Relaxed structures from a DFT study of interstitial B at the Si core of the basal 30° Shockley partial in SiC (P63mc)

They can include metastable forms and reference structures, such as a clean host or a free molecule. Learned potentials proposed many of the starting structures, and made any amorphous part.

The defect in the dipole's cell (BC448Si448, charge +1), relaxed in r2SCAN:
897
Lattice="19.1785 -20.1684 -0.681 18.2296 20.1684 0.7312 0 0 12.3107" pbc="T T T"
Si 11.866 0.263 0.041
C 19.051 -2.833 0.133
C 24.46 -2.81 0.134
Si 20.817 -2.198 0.094
C 15.387 -0.33 0.073
C 17.275 -17.957 0.205
Si 20.839 -17.333 0.206
C 20.896 -5.353 0.226
Si 19.1 -4.729 0.214
Si 15.48 -2.219 0.179
C 15.555 -15.435 0.29
C 20.889 -15.443 0.257
Si 19.115 -14.81 0.266
C 19.142 -12.914 0.294
C 24.502 -12.93 0.323
Si 15.586 -12.289 0.324
Si 20.926 -12.292 0.296
C 15.592 -10.406 0.322
C 20.932 -10.399 0.305
Si 17.368 -9.774 0.3
Si 22.713 -9.766 0.33
C 17.36 -7.882 0.278
C 22.706 -7.86 0.321
Si 15.579 -7.263 0.292
Si 20.915 -7.246 0.279
C 15.558 -5.378 0.261
Si 13.777 -4.757 0.304
Si 24.478 -4.708 0.275
C 13.735 -2.864 0.267
Si 10.248 -2.319 0.334
Si 26.219 -2.135 0.273
C 13.807 -12.905 0.361
C 10.259 -10.391 0.421
C 26.29 -10.411 0.406
Si 12.038 -9.775 0.371
C 12.034 -7.894 0.351
Si 10.254 -7.286 0.413
Si 26.286 -7.251 0.439
C 10.25 -5.414 0.418
C 26.281 -5.34 0.437
Si 28.076 -9.786 0.475
C 28.075 -7.873 0.511
Si 8.48 -4.785 0.495
C 8.487 -2.907 0.536
C 31.702 -5.365 0.639
Si 29.936 -4.725 0.614
Si 8.668 0.246 0.593
C 3.226 -2.845 0.677
C 30.027 -2.827 0.731
Si 5.003 -2.222 0.657
Si 31.819 -2.195 0.764
C 5.077 -0.328 0.755
Si 3.33 0.312 0.787
C 31.903 -0.299 0.871
Si 30.167 0.347 0.945
Si 35.436 0.322 0.86
C 3.428 2.202 0.883
Si 7.052 2.785 0.945
C 8.848 2.113 0.993
C 30.209 2.24 1.033
Si 33.746 2.846 0.974
C 7.091 4.683 1.004
Si 5.304 5.335 0.973
Si 28.485 2.971 1.13
Si 10.698 5.292 1.129
Si 32.02 5.375 1.069
C 10.692 7.207 1.137
Si 7.113 7.852 1.055
C 28.492 4.825 1.15
Si 26.712 5.426 1.219
C 26.711 7.3 1.218
Si 12.476 7.844 1.218
Si 28.49 7.906 1.163
C 12.472 9.744 1.235
Si 24.929 10.401 1.222
C 24.932 12.281 1.22
C 24.999 2.251 1.277
Si 23.219 2.868 1.337
C 12.497 4.681 1.261
C 17.863 4.726 1.348
C 23.182 4.754 1.3
Si 16.075 5.348 1.324
Si 21.402 5.375 1.326
C 16.054 7.243 1.287
C 21.385 7.265 1.302
Si 17.829 7.874 1.304
Si 23.155 7.899 1.273
C 17.822 9.763 1.297
C 23.152 9.777 1.26
Si 14.258 10.381 1.275
Si 19.601 10.398 1.293
C 14.268 12.282 1.302
C 19.611 12.291 1.305
Si 12.492 12.906 1.278
Si 17.838 12.912 1.32
Si 23.163 12.909 1.27
C 23.179 14.791 1.304
Si 21.418 15.431 1.346
Si 25.071 0.354 1.384
C 14.337 2.188 1.413
C 19.699 2.217 1.399
Si 12.521 2.783 1.351
Si 17.91 2.838 1.408
C 17.866 14.801 1.358
Si 16.101 15.434 1.368
C 16.157 17.33 1.44
Si 17.942 17.963 1.442
C 18.047 -0.322 1.547
C 23.338 -0.297 1.474
Si 19.791 0.323 1.496
C 18.014 19.858 1.513
Si 23.494 -2.18 1.637
Si 14.445 0.297 1.588
C 19.935 -17.959 1.732
C 16.382 -2.848 1.714
C 21.726 -2.823 1.657
Si 18.134 -2.21 1.657
C 12.658 -0.353 1.687
Si 18.172 -17.328 1.751
C 18.218 -15.44 1.801
Si 16.449 -14.805 1.828
Si 21.794 -14.817 1.805
C 21.819 -12.917 1.834
Si 18.252 -12.291 1.836
C 18.26 -10.403 1.839
Si 20.037 -9.77 1.838
C 14.694 -7.883 1.841
C 20.028 -7.874 1.819
Si 18.244 -7.255 1.808
C 18.22 -5.367 1.764
C 23.582 -5.336 1.814
Si 16.434 -4.741 1.78
Si 21.776 -4.72 1.759
Si 12.822 -2.235 1.8
C 16.472 -12.914 1.855
Si 12.925 -12.275 1.909
Si 23.607 -12.298 1.858
C 12.929 -10.399 1.902
C 23.61 -10.399 1.877
Si 14.702 -9.773 1.863
Si 25.393 -9.77 1.938
Si 12.913 -7.267 1.878
Si 23.595 -7.235 1.869
C 12.892 -5.381 1.86
Si 11.112 -4.759 1.939
C 11.064 -2.833 1.947
C 27.214 -2.722 1.897
Si 9.366 -9.773 1.969
C 9.364 -7.898 1.957
C 25.386 -7.857 1.96
Si 7.592 -7.275 2.019
C 7.601 -5.401 2.045
Si 27.201 -4.661 1.974
Si 28.974 -7.236 2.07
C 28.985 -5.325 2.103
Si 5.843 -4.75 2.108
Si 7.667 -2.26 2.119
Si 32.603 -4.729 2.205
C 5.879 -2.857 2.169
Si 2.359 -2.209 2.23
Si 29.068 -2.158 2.222
C 7.828 -0.368 2.197
C 32.664 -2.831 2.295
Si 34.459 -2.202 2.308
C 2.426 -0.314 2.305
Si 0.676 0.319 2.332
Si 6.028 0.286 2.283
Si 27.632 0.554 2.341
C 34.535 -0.307 2.391
Si 32.78 0.331 2.431
Si 4.347 2.818 2.439
C 29.274 -0.29 2.48
C 6.127 2.174 2.452
C 32.851 2.219 2.51
C 4.396 4.712 2.496
Si 9.78 2.724 2.622
Si 31.098 2.864 2.573
C 9.791 4.643 2.632
C 31.127 4.75 2.613
Si 8.002 5.306 2.568
C 8.01 7.219 2.598
C 27.615 2.373 2.69
Si 29.372 5.421 2.683
C 29.378 7.296 2.694
Si 9.795 7.842 2.668
C 9.791 9.749 2.702
Si 25.847 2.938 2.785
C 25.828 4.803 2.772
Si 13.394 5.325 2.802
Si 24.052 5.406 2.823
C 13.377 7.227 2.77
C 18.721 7.256 2.847
C 24.043 7.287 2.809
Si 15.156 7.862 2.816
Si 20.493 7.887 2.839
Si 25.819 7.908 2.764
C 15.149 9.755 2.819
C 20.489 9.771 2.828
C 25.817 9.78 2.751
Si 11.575 10.384 2.765
Si 16.931 10.391 2.836
Si 22.265 10.404 2.806
C 11.577 12.294 2.799
C 22.273 12.291 2.811
Si 20.503 12.914 2.844
C 26.032 -0.235 2.949
C 11.606 2.134 2.894
C 22.344 2.237 2.89
Si 15.234 2.823 2.94
Si 20.565 2.854 2.923
C 15.189 4.712 2.863
C 20.523 4.74 2.876
Si 18.741 5.363 2.879
C 16.941 12.288 2.854
Si 15.165 12.91 2.851
C 15.194 14.803 2.891
C 20.526 14.8 2.88
Si 18.762 15.434 2.905
C 20.676 -0.309 3.048
Si 22.416 0.345 2.988
C 17.032 2.206 2.957
C 18.809 17.328 2.968
C 15.395 -0.335 3.116
Si 17.138 0.311 3.065
C 19.022 -2.836 3.206
C 24.426 -2.783 3.222
Si 15.48 -2.224 3.242
Si 20.774 -2.197 3.161
C 17.275 -17.957 3.283
Si 20.841 -17.333 3.282
C 20.89 -15.442 3.334
Si 19.116 -14.81 3.344
C 15.559 -5.378 3.335
C 20.887 -5.358 3.302
Si 19.092 -4.731 3.29
C 13.736 -2.869 3.323
Si 26.207 -2.094 3.312
Si 11.788 0.253 3.29
C 15.555 -15.435 3.367
C 13.807 -12.904 3.438
C 19.142 -12.914 3.371
C 24.501 -12.924 3.4
Si 15.586 -12.289 3.4
Si 20.926 -12.292 3.373
C 15.593 -10.405 3.397
C 20.931 -10.4 3.382
Si 12.038 -9.774 3.447
Si 17.368 -9.774 3.377
Si 22.712 -9.768 3.407
C 12.034 -7.893 3.428
C 17.36 -7.881 3.353
C 22.702 -7.866 3.399
Si 15.58 -7.263 3.369
Si 20.912 -7.249 3.356
Si 13.779 -4.759 3.376
Si 24.471 -4.688 3.355
C 10.259 -10.388 3.499
C 26.29 -10.404 3.484
Si 10.254 -7.287 3.481
Si 26.288 -7.208 3.508
C 10.249 -5.417 3.488
C 26.282 -5.287 3.495
Si 28.073 -9.772 3.551
C 28.069 -7.855 3.588
Si 8.478 -4.791 3.584
C 8.474 -2.918 3.647
Si 10.227 -2.317 3.595
C 31.677 -5.351 3.715
Si 29.898 -4.699 3.682
C 3.228 -2.845 3.749
Si 5.006 -2.222 3.726
C 29.925 -2.802 3.778
Si 31.756 -2.187 3.828
C 5.087 -0.327 3.799
Si 3.335 0.312 3.845
Si 8.593 0.261 3.843
Si 35.435 0.322 3.937
C 31.866 -0.293 3.96
Si 30.109 0.355 4.025
C 3.431 2.202 3.958
Si 7.037 2.801 4.03
C 8.813 2.137 4.089
C 30.203 2.241 4.114
Si 33.746 2.847 4.05
C 7.083 4.694 4.084
Si 5.301 5.341 4.051
Si 32.021 5.376 4.146
Si 7.113 7.856 4.132
C 10.216 -0.508 4.158
Si 28.473 2.936 4.215
C 28.486 4.808 4.231
Si 10.7 5.293 4.203
C 10.693 7.209 4.213
Si 28.489 7.911 4.241
C 24.974 2.311 4.336
C 12.502 4.686 4.332
Si 26.713 5.428 4.296
C 26.711 7.303 4.295
Si 12.476 7.848 4.294
C 12.469 9.751 4.311
C 23.152 9.78 4.338
Si 24.929 10.403 4.299
C 24.933 12.283 4.297
Si 23.164 12.91 4.345
Si 25.051 0.442 4.403
Si 12.535 2.793 4.422
Si 23.202 2.893 4.406
C 17.86 4.726 4.426
C 23.172 4.771 4.376
Si 16.073 5.347 4.402
Si 21.395 5.384 4.403
C 16.053 7.243 4.365
C 21.381 7.272 4.379
Si 17.828 7.876 4.381
Si 23.153 7.903 4.35
C 17.822 9.764 4.375
Si 14.254 10.386 4.352
Si 19.601 10.4 4.371
C 14.259 12.289 4.379
C 19.61 12.292 4.382
Si 12.479 12.919 4.354
Si 17.837 12.913 4.398
C 17.864 14.803 4.435
C 23.18 14.792 4.377
Si 16.097 15.435 4.444
Si 21.418 15.431 4.421
C 23.319 -0.273 4.521
C 14.355 2.19 4.485
C 19.694 2.219 4.479
Si 17.906 2.837 4.487
C 16.152 17.331 4.513
Si 17.939 17.963 4.518
C 18.025 -0.32 4.629
Si 19.774 0.325 4.576
C 18.013 19.859 4.592
C 21.66 -2.82 4.71
Si 18.118 -2.209 4.735
Si 23.402 -2.166 4.663
C 12.844 -0.368 4.743
Si 14.532 0.296 4.65
C 19.938 -17.96 4.809
Si 18.173 -17.329 4.828
C 18.215 -5.366 4.843
Si 21.762 -4.717 4.83
C 16.366 -2.844 4.794
C 18.218 -15.44 4.878
Si 16.449 -14.805 4.906
Si 21.792 -14.812 4.883
C 16.471 -12.913 4.933
C 21.819 -12.913 4.912
Si 18.252 -12.291 4.914
Si 23.608 -12.295 4.937
C 18.259 -10.403 4.917
Si 14.708 -9.778 4.941
Si 20.036 -9.771 4.916
C 14.705 -7.895 4.918
C 20.026 -7.874 4.897
Si 18.241 -7.255 4.886
Si 23.59 -7.235 4.941
C 12.927 -5.42 4.938
C 23.57 -5.343 4.882
Si 16.427 -4.739 4.859
Si 12.869 -2.262 4.874
Si 12.925 -12.273 4.986
C 12.93 -10.397 4.98
C 23.612 -10.395 4.956
Si 9.368 -9.769 5.047
Si 25.395 -9.759 5.013
C 9.367 -7.89 5.036
C 25.389 -7.836 5.033
Si 12.93 -7.287 4.955
Si 11.153 -4.838 5.014
C 11.165 -3.01 5.016
C 27.15 -2.694 5.017
Si 7.591 -7.277 5.099
Si 28.966 -7.223 5.147
C 7.593 -5.405 5.125
Si 27.177 -4.63 5.058
C 28.967 -5.31 5.184
Si 5.833 -4.756 5.187
C 5.847 -2.87 5.249
Si 7.604 -2.252 5.201
Si 32.596 -4.728 5.274
C 32.647 -2.831 5.349
Si 2.365 -2.209 5.306
Si 29.002 -2.134 5.309
C 7.616 -0.358 5.298
Si 34.45 -2.201 5.374
C 2.445 -0.313 5.381
Si 0.684 0.318 5.408
Si 5.932 0.302 5.375
C 29.164 -0.256 5.537
C 34.535 -0.307 5.462
Si 32.783 0.332 5.494
C 6.103 2.188 5.532
Si 4.336 2.831 5.519
C 32.851 2.22 5.585
Si 31.099 2.866 5.643
C 4.39 4.721 5.574
Si 8.004 5.307 5.645
Si 9.8 2.737 5.689
C 9.797 4.651 5.708
C 31.127 4.752 5.69
C 8.01 7.22 5.675
Si 9.795 7.845 5.744
C 27.583 2.386 5.761
Si 29.373 5.426 5.752
C 13.376 7.225 5.847
C 29.378 7.299 5.769
Si 25.818 7.91 5.842
C 9.79 9.754 5.778
C 25.818 9.783 5.829
Si 11.573 10.389 5.842
C 10.244 -0.517 5.897
C 25.865 -0.148 5.933
Si 25.826 2.96 5.855
C 15.188 4.711 5.944
C 25.82 4.819 5.851
Si 13.392 5.322 5.882
Si 24.045 5.416 5.901
C 18.72 7.257 5.925
C 24.041 7.294 5.886
Si 15.156 7.862 5.893
Si 20.492 7.89 5.917
C 15.148 9.756 5.894
C 20.489 9.774 5.906
Si 16.931 10.392 5.913
Si 22.266 10.405 5.884
C 11.571 12.302 5.878
C 16.939 12.289 5.931
C 22.274 12.293 5.889
Si 15.162 12.911 5.926
Si 20.503 12.915 5.921
C 11.637 2.152 5.953
C 17.031 2.206 6.041
C 22.345 2.247 5.969
Si 15.231 2.821 6.021
Si 20.563 2.857 6.002
C 20.521 4.743 5.954
Si 18.74 5.364 5.957
C 15.189 14.805 5.965
C 20.527 14.802 5.957
Si 18.762 15.435 5.981
C 18.811 17.33 6.043
C 20.678 -0.306 6.125
Si 22.417 0.354 6.054
Si 27.571 0.564 6.102
C 24.243 -2.803 6.208
Si 20.759 -2.195 6.237
Si 25.907 -1.974 6.227
C 15.388 -0.331 6.229
Si 11.867 0.263 6.197
Si 17.135 0.312 6.167
C 19.014 -2.835 6.285
Si 15.482 -2.22 6.336
C 17.274 -17.957 6.359
Si 20.839 -17.333 6.361
C 15.554 -15.435 6.445
C 20.889 -15.442 6.412
Si 19.116 -14.809 6.421
C 19.142 -12.914 6.449
C 17.36 -7.88 6.434
Si 15.58 -7.262 6.448
Si 20.911 -7.248 6.433
C 15.559 -5.377 6.418
C 20.885 -5.356 6.38
Si 19.089 -4.73 6.368
Si 24.437 -4.685 6.42
C 13.736 -2.864 6.424
C 13.806 -12.905 6.516
C 24.503 -12.927 6.478
Si 15.586 -12.289 6.48
Si 20.926 -12.292 6.451
C 15.593 -10.405 6.478
C 20.931 -10.399 6.46
Si 12.038 -9.774 6.527
Si 17.368 -9.773 6.456
Si 22.711 -9.767 6.485
C 12.034 -7.893 6.507
C 22.701 -7.865 6.476
Si 13.778 -4.757 6.46
Si 10.249 -2.319 6.49
C 10.259 -10.39 6.577
C 26.29 -10.404 6.558
Si 28.072 -9.774 6.627
Si 10.254 -7.285 6.569
Si 26.284 -7.205 6.59
C 10.25 -5.414 6.573
C 26.279 -5.251 6.595
C 28.068 -7.853 6.668
Si 8.481 -4.785 6.65
Si 29.91 -4.71 6.75
C 8.488 -2.907 6.692
Si 8.668 0.246 6.749
C 31.686 -5.354 6.791
C 3.227 -2.845 6.833
C 29.948 -2.805 6.837
Si 5.004 -2.222 6.812
Si 31.781 -2.191 6.89
C 5.077 -0.328 6.91
Si 3.331 0.312 6.942
C 31.886 -0.297 7.019
Si 35.432 0.322 7.011
C 3.428 2.203 7.038
Si 30.148 0.35 7.081
C 8.848 2.113 7.148
Si 7.052 2.785 7.1
Si 33.744 2.846 7.126
Si 5.305 5.336 7.128
C 30.2 2.243 7.184
C 7.091 4.684 7.159
Si 32.019 5.375 7.224
Si 7.113 7.856 7.208
Si 28.479 2.982 7.28
C 28.49 4.832 7.305
Si 10.698 5.293 7.283
C 10.692 7.208 7.29
Si 28.489 7.907 7.319
C 24.969 2.326 7.424
C 12.497 4.681 7.415
Si 26.709 5.429 7.377
C 16.054 7.244 7.441
C 26.709 7.303 7.375
Si 12.476 7.846 7.37
Si 23.153 7.902 7.43
C 12.471 9.748 7.385
C 23.151 9.779 7.417
Si 14.256 10.384 7.429
Si 19.601 10.4 7.449
Si 24.929 10.402 7.378
C 24.932 12.281 7.376
Si 12.485 12.915 7.431
Si 23.163 12.909 7.426
Si 25.007 0.469 7.492
Si 12.522 2.783 7.506
Si 23.197 2.9 7.491
C 17.862 4.727 7.504
C 23.17 4.776 7.456
Si 16.075 5.348 7.479
Si 21.394 5.386 7.482
C 21.381 7.273 7.457
Si 17.829 7.876 7.459
C 17.822 9.764 7.452
C 14.263 12.287 7.455
C 19.61 12.292 7.46
Si 17.837 12.913 7.474
C 17.863 14.803 7.51
C 23.179 14.791 7.46
Si 16.096 15.435 7.517
Si 21.418 15.431 7.501
C 23.308 -0.278 7.615
C 14.338 2.188 7.569
C 19.7 2.22 7.559
Si 17.911 2.839 7.566
C 16.148 17.331 7.582
Si 17.937 17.963 7.591
Si 23.362 -2.177 7.732
C 18.048 -0.321 7.71
Si 14.447 0.297 7.745
Si 19.791 0.326 7.66
C 18.011 19.859 7.666
C 21.643 -2.826 7.803
Si 18.132 -2.209 7.823
C 12.659 -0.353 7.843
C 19.935 -17.959 7.886
Si 18.172 -17.329 7.905
C 18.22 -5.365 7.924
Si 16.434 -4.74 7.938
Si 21.756 -4.722 7.914
C 16.382 -2.847 7.876
C 18.217 -15.44 7.955
Si 16.449 -14.806 7.983
Si 21.794 -14.816 7.96
C 16.472 -12.914 8.01
C 21.82 -12.917 7.989
Si 18.252 -12.291 7.992
Si 23.607 -12.297 8.014
C 18.26 -10.403 7.994
C 23.61 -10.397 8.032
Si 14.703 -9.772 8.019
Si 20.037 -9.77 7.995
C 14.694 -7.882 7.997
C 20.028 -7.872 7.977
Si 12.913 -7.267 8.033
Si 18.243 -7.254 7.966
Si 23.588 -7.237 8.019
C 12.893 -5.381 8.016
C 23.568 -5.339 7.963
Si 12.824 -2.235 7.956
Si 12.925 -12.275 8.065
C 12.928 -10.399 8.058
Si 9.366 -9.773 8.125
Si 25.393 -9.768 8.087
C 9.364 -7.899 8.113
C 25.385 -7.849 8.108
Si 11.113 -4.759 8.095
C 11.065 -2.833 8.103
Si 7.592 -7.276 8.175
Si 28.994 -7.263 8.227
C 7.601 -5.401 8.2
Si 27.25 -4.775 8.183
C 29.027 -5.367 8.266
Si 5.843 -4.75 8.264
C 5.879 -2.857 8.324
Si 7.667 -2.26 8.274
Si 32.606 -4.73 8.351
C 32.662 -2.83 8.426
Si 2.357 -2.209 8.383
Si 29.236 -2.155 8.446
Si 34.459 -2.202 8.449
C 7.828 -0.368 8.352
Si 6.028 0.286 8.438
Si 27.636 0.555 8.449
C 2.425 -0.314 8.459
C 34.533 -0.307 8.541
Si 0.675 0.319 8.485
C 27.523 -2.944 8.575
Si 25.911 -1.93 8.56
C 29.28 -0.29 8.641
Si 32.778 0.331 8.58
C 6.127 2.174 8.607
Si 4.347 2.819 8.594
C 32.849 2.219 8.661
Si 31.096 2.861 8.725
C 4.396 4.712 8.651
Si 8.002 5.306 8.723
C 27.617 2.366 8.835
Si 9.78 2.725 8.777
C 9.791 4.644 8.786
C 31.125 4.748 8.768
Si 29.371 5.42 8.84
C 8.01 7.219 8.752
Si 9.795 7.842 8.82
C 25.827 4.799 8.934
C 13.378 7.226 8.922
C 29.377 7.295 8.851
Si 25.819 7.907 8.922
C 9.793 9.75 8.853
C 25.817 9.779 8.908
Si 11.582 10.375 8.92
C 26.001 -0.155 9.009
C 11.605 2.134 9.049
Si 25.846 2.93 8.95
C 15.19 4.712 9.019
C 20.524 4.74 9.033
Si 13.395 5.325 8.956
Si 18.742 5.362 9.036
Si 24.052 5.405 8.981
C 18.721 7.256 9.003
C 24.044 7.286 8.965
Si 15.157 7.861 8.97
Si 20.493 7.888 8.996
C 15.15 9.754 8.971
C 20.489 9.772 8.985
Si 16.932 10.391 8.99
Si 22.265 10.404 8.962
C 11.591 12.28 8.956
C 16.942 12.288 9.008
C 22.273 12.291 8.967
Si 15.167 12.909 9.004
Si 20.502 12.914 8.999
C 15.196 14.802 9.043
C 20.525 14.801 9.034
C 17.034 2.206 9.115
C 22.352 2.238 9.053
Si 15.235 2.823 9.096
Si 20.569 2.853 9.085
Si 18.76 15.434 9.058
C 18.805 17.328 9.119
C 20.69 -0.307 9.217
Si 17.141 0.311 9.226
Si 22.432 0.346 9.156
C 24.394 -2.789 9.262
Si 20.787 -2.194 9.343
C 15.398 -0.335 9.274
C 17.274 -17.957 9.436
Si 20.84 -17.334 9.437
C 19.033 -2.833 9.379
Si 15.483 -2.223 9.403
Si 11.788 0.253 9.445
C 15.555 -15.435 9.522
C 20.89 -15.443 9.489
Si 19.116 -14.81 9.498
C 19.142 -12.915 9.526
Si 20.926 -12.292 9.528
C 20.932 -10.399 9.538
Si 17.368 -9.774 9.533
C 17.361 -7.881 9.51
Si 15.58 -7.263 9.525
Si 20.912 -7.247 9.515
C 15.56 -5.377 9.493
C 20.889 -5.354 9.466
Si 13.779 -4.759 9.533
Si 19.094 -4.729 9.453
Si 24.479 -4.699 9.484
C 13.737 -2.868 9.481
C 13.807 -12.906 9.593
C 24.5 -12.926 9.555
Si 15.586 -12.289 9.556
C 15.593 -10.405 9.553
C 26.289 -10.409 9.636
Si 12.038 -9.775 9.603
Si 22.712 -9.768 9.564
C 12.034 -7.894 9.584
C 22.703 -7.863 9.556
Si 10.254 -7.287 9.637
C 10.248 -5.417 9.643
C 10.258 -10.39 9.655
Si 28.077 -9.787 9.707
C 28.077 -7.875 9.745
Si 26.282 -7.256 9.674
C 26.288 -5.345 9.679
Si 8.478 -4.791 9.739
Si 29.95 -4.732 9.845
C 8.474 -2.918 9.802
Si 10.227 -2.317 9.75
C 31.711 -5.37 9.873
C 3.226 -2.845 9.904
Si 5.005 -2.222 9.881
B 27.314 -2.816 9.969
C 30.069 -2.82 9.973
Si 31.841 -2.191 10.002
C 5.086 -0.327 9.954
Si 3.334 0.311 9.999
Si 8.593 0.261 9.998
C 31.885 -0.295 10.118
Si 35.436 0.321 10.09
C 3.431 2.201 10.112
Si 30.127 0.354 10.188
C 8.813 2.137 10.244
Si 7.037 2.801 10.185
Si 33.745 2.846 10.204
C 7.083 4.694 10.239
Si 5.301 5.34 10.206
C 10.216 -0.508 10.313
C 30.209 2.236 10.27
Si 32.021 5.374 10.301
Si 7.112 7.853 10.286
Si 28.476 2.923 10.367
C 28.486 4.797 10.387
Si 10.7 5.292 10.358
C 10.693 7.207 10.366
Si 12.478 7.842 10.448
Si 28.489 7.908 10.397
C 25.004 2.251 10.512
C 12.502 4.685 10.486
C 23.184 4.753 10.534
Si 26.714 5.418 10.456
C 16.053 7.242 10.52
C 21.385 7.265 10.534
C 26.711 7.296 10.453
Si 17.829 7.874 10.537
Si 23.155 7.899 10.508
C 12.474 9.74 10.465
C 17.822 9.763 10.53
C 23.152 9.777 10.494
Si 14.259 10.379 10.507
Si 19.601 10.398 10.527
Si 24.929 10.402 10.455
C 14.272 12.28 10.534
C 19.611 12.291 10.538
C 24.932 12.282 10.452
Si 12.497 12.902 10.51
Si 23.163 12.91 10.501
C 23.179 14.792 10.533
Si 25.122 0.351 10.597
C 14.354 2.19 10.641
C 19.699 2.217 10.638
Si 12.535 2.793 10.577
Si 17.909 2.836 10.644
Si 23.226 2.866 10.571
C 17.862 4.725 10.582
Si 16.074 5.346 10.557
Si 21.404 5.375 10.559
Si 17.838 12.912 10.553
C 17.866 14.801 10.589
Si 16.1 15.434 10.597
Si 21.417 15.431 10.576
C 23.37 -0.291 10.688
Si 19.786 0.324 10.74
C 16.152 17.33 10.662
Si 17.939 17.963 10.67
C 18.013 19.858 10.745
Si 23.531 -2.168 10.841
C 18.034 -0.319 10.79
Si 14.53 0.297 10.806
C 21.751 -2.817 10.883
Si 18.13 -2.208 10.902
C 12.843 -0.368 10.898
C 19.938 -17.961 10.964
Si 18.173 -17.33 10.984
C 18.218 -15.441 11.033
Si 21.79 -14.814 11.038
Si 18.242 -7.255 11.044
C 18.217 -5.366 11.002
C 23.589 -5.327 11.036
Si 16.43 -4.738 11.017
Si 21.782 -4.715 10.99
C 16.374 -2.843 10.955
Si 12.868 -2.262 11.029
Si 16.449 -14.806 11.061
C 16.471 -12.913 11.088
C 21.817 -12.916 11.067
Si 12.925 -12.275 11.142
Si 18.252 -12.291 11.069
Si 23.605 -12.3 11.092
C 12.929 -10.398 11.135
C 18.259 -10.403 11.072
C 23.608 -10.402 11.111
Si 14.707 -9.779 11.096
Si 20.037 -9.77 11.072
C 14.705 -7.896 11.074
C 20.027 -7.873 11.055
Si 12.929 -7.287 11.111
Si 23.597 -7.235 11.097
C 12.926 -5.42 11.093
Si 9.367 -9.77 11.202
Si 25.392 -9.778 11.17
C 9.367 -7.891 11.191
C 25.385 -7.869 11.193
Si 11.153 -4.838 11.169
C 11.164 -3.01 11.172
Si 7.591 -7.277 11.254
Si 28.997 -7.273 11.305
C 7.593 -5.406 11.28
C 29.029 -5.375 11.344
Si 5.833 -4.756 11.342
Si 27.249 -4.811 11.268
Si 32.618 -4.734 11.437
C 5.846 -2.87 11.404
C 27.412 -2.866 11.382
Si 7.603 -2.252 11.356
C 32.693 -2.837 11.527
Si 2.364 -2.209 11.461
Si 29.207 -2.167 11.533
Si 34.474 -2.203 11.54
C 7.615 -0.358 11.453
C 2.445 -0.314 11.536
Si 5.931 0.302 11.53
C 34.545 -0.308 11.62
Si 0.684 0.317 11.563
C 29.204 -0.282 11.709
Si 32.795 0.333 11.655
C 6.103 2.188 11.687
C 32.855 2.22 11.741
Si 4.336 2.83 11.674
C 4.389 4.719 11.729
Si 9.799 2.737 11.845
Si 31.103 2.864 11.802
C 31.129 4.749 11.845
Si 8.004 5.306 11.8
C 8.01 7.218 11.83
C 27.601 2.357 11.918
C 9.797 4.65 11.864
Si 29.373 5.419 11.908
C 29.379 7.294 11.924
Si 9.796 7.838 11.899
C 9.794 9.744 11.934
Si 25.843 2.924 12.023
C 25.826 4.793 12.011
Si 13.392 5.321 12.038
C 13.376 7.223 12.003
C 24.044 7.284 12.042
Si 15.156 7.859 12.049
Si 25.819 7.907 11.997
C 25.818 9.78 11.984
Si 11.583 10.371 11.998
Si 22.266 10.404 12.039
C 11.594 12.275 12.033
C 22.274 12.292 12.044
C 10.243 -0.517 12.051
C 25.976 -0.309 12.149
C 11.637 2.152 12.108
C 22.359 2.227 12.127
C 15.188 4.711 12.1
C 20.528 4.736 12.109
Si 18.744 5.361 12.112
Si 24.053 5.401 12.058
C 18.723 7.254 12.08
Si 20.495 7.885 12.073
C 15.15 9.752 12.051
C 20.49 9.77 12.062
Si 16.933 10.389 12.069
C 16.944 12.285 12.087
Si 15.17 12.906 12.084
Si 20.503 12.915 12.077
C 15.203 14.798 12.124
C 20.527 14.801 12.112
Si 18.762 15.435 12.137
Si 22.453 0.334 12.221
C 17.029 2.206 12.195
Si 15.23 2.821 12.176
Si 20.574 2.849 12.159
C 18.809 17.33 12.199
C 20.704 -0.311 12.284
Si 17.134 0.313 12.32
Si 27.61 0.539 12.292
